Formula, Method, Remark, Energy relative to the Pa-3 structure [meV/atom]
tetragonal germanium(IV) oxide, PBEsol+D3(BJ), doubtful: it includes the strain energy of another functional's geometry, -118.2